corundum-type Ti2O3, Sn(Ti) center, 1/16 substitution | DFT (LDA) (remark: doubtful: it includes the strain energy of another functional's geometry) | substitution energy: 5.7 eV
ζ-Fe2N-type W2C, Cr(W) center, 1/16 substitution | SevenNet-0 (machine-learned potential) | substitution energy: 0.1 eV
LaTiAlGe2 (space group I-4m2, No. 119), vanadium substituting for titanium, 1/5 substitution | SevenNet-0 (machine-learned potential) | substitution energy: 0.9 eV
ordered Ga0.2Al0.8As0.6Sb0.4 (space group I-4m2, No. 119), Ge(Al) center (site 1 of 2), 1/20 substitution | hybrid DFT (HSE06) (remark: doubtful: it includes the strain energy of another functional's geometry) | substitution energy: 1.8 eV
ordered BeSe0.5Te0.5 (space group I-42d, No. 122), P(Se) center, 1/16 substitution | SevenNet-l3i5 (machine-learned potential) | substitution energy: 1.0 eV
AgZn2AlS4 (space group I-42m, No. 121), Cd(Zn) center, 1/8 substitution | DFT-PBEsol | substitution energy: 0.4 eV
BeZnTe2 (space group Cm, No. 8), Al(Zn) center (site 2 of 2), 1/8 substitution | SevenNet-0+D3(BJ) (machine-learned potential) | substitution energy: -0.1 eV
Al2Ti2GeO9 (space group C2/m, No. 12), N(O) center (site 1 of 7), 1/18 substitution | DFT (r2SCAN) | substitution energy: 4.7 eV
Si4CGe3 (space group Pmm2, No. 25), Sn(C) center, 1/4 substitution | hybrid DFT (HSE06) (remark: doubtful: it includes the strain energy of another functional's geometry) | substitution energy: -0.8 eV
AgCu19 (space group P-1, No. 2), Li(Cu) center (site 9 of 10), 1/38 substitution | DFT (r2SCAN) | substitution energy: -0.1 eV
Ti2Sn3S6Se4 (space group P3m1), Bi substituting for Se (site 1 of 4), 1 in 12 | rVV10 (remark: doubtful: a label or description may not fit the structure that was computed) | substitution energy: 0.6 eV
Ru2B3 (space group P63/mmc), Ga substituting for B (6-fold site), 1 in 24 | DFT-PBEsol | substitution energy: 2.2 eV
W2Ag2CuAl3 (space group P4mm, No. 99), Zr(W) center (next to 4 Ag, 4 Al and 4 Cu), 1/8 substitution | PET-OMat-S (machine-learned potential) | substitution energy: -1.6 eV
In3Ga5As8 (space group Fmm2), Sb substituting for As (next to 4 Ga), 1 in 16 | DFT (LDA) (remark: doubtful: it includes the strain energy of another functional's geometry) | substitution energy: 0.4 eV
Ti4InBiN2 (space group P-6m2, No. 187), B(N) center, 1/8 substitution | SevenNet-0 (machine-learned potential) | substitution energy: 2.1 eV
tetragonal PdO (space group P4_2/mmc, No. 131), N(O) center, 1/16 substitution | DFT (r2SCAN) | substitution energy: 2.0 eV